{"formula": "Co6FeMn", "sg": "P4/mmm", "xc": "PET-OMat-S (machine-learned potential)", "lowest optical phonon frequency at Γ (imaginary shown as negative) [cm-1]": 149.0}
{"formula": "CrFeO3", "sg": "R3c", "case": "(0001)-plane biaxial strain: +2%", "xc": "LDA+U", "magnetic moment [μB per atom]": 0.0}
{"formula": "InLa2Rh2", "sg": "P4/mbm", "xc": "DFT (PBEsol)", "ΔHf [eV atom⁻¹]": -0.7}
{"formula": "TaSi4C5", "sg": "P3m1", "xc": "PET-OMat-S (machine-learned potential)", "ΔHf [eV atom⁻¹]": -0.1}
{"formula": "AgRb5Te3", "sg": "P-62m", "case": "at p = 2 GPa", "xc": "DFT-LDA", "theoretical E_gap [eV]": 0.8}
{"formula": "ZrSnS2Se2", "case": "sheet", "xc": "DFT (PBE)", "electron work function [eV]": 6.0}
{"formula": "CrMn2AlN", "sg": "P4/mmm", "case": "on the lattice of CrMn2GaN", "xc": "DFT-LDA", "magnetic moment [μB per atom]": 0.4}
{"formula": "AgCuAs2S2", "sg": "Pmn21", "xc": "PBE+D3", "electronic DOS in a window of about ±0.4 eV centered on the Fermi energy [states/eV per atom]": 0.097}
{"formula": "ordered AgGa1.5Al1.5", "sg": "P-4m2", "xc": "DFT (PBE)", "electronic DOS in a window of about ±0.2 eV centered on the Fermi energy [states/eV per atom]": 0.358}
{"formula": "CGe", "sg": "R-3m", "xc": "DFT-LDA", "theoretical minimum vertical band gap [eV]": 1.826}
{"formula": "HfO6SnZn2", "sg": "R3", "xc": "DFT-LDA", "remark": "doubtful: it includes the strain energy of another functional's geometry", "ΔHf [eV atom⁻¹]": -2.4}
{"formula": "Al4N3P", "sg": "P-43m", "xc": "PET-OMat-S (machine-learned potential)", "calculated Vickers hardness (empirical relation) [GPa]": 12.40, "longitudinal acoustic velocity (polycrystalline average) [km s⁻¹]": 9.509, "speed of sound (shear waves, polycrystal) [km s⁻¹]": 5.302, "Debye temperature ΘD from the average sound velocity [K]": 750.3}
{"formula": "ordered Na0.5Li0.5C", "sg": "Imm2", "xc": "PET-OMAD-S (machine-learned potential)", "lowest optical phonon frequency at Γ (imaginary shown as negative) [cm-1]": 148.2}
{"formula": "ZrTi3Si4", "sg": "Pmmm", "xc": "WC", "electronic DOS in a window of about ±0.2 eV centered on the Fermi energy [states/eV per atom]": 0.562}
{"formula": "EuO6SrTi2", "sg": "I-42m", "case": "(100)-plane biaxial strain: +1%", "xc": "MACE-MPA-0 (machine-learned potential)", "volume [Å^3/atom]": 12}
{"formula": "ordered GaSe0.5S0.5", "sg": "R3m", "xc": "SevenNet-0+D3(BJ) (machine-learned potential)", "volume [Å^3/atom]": 23}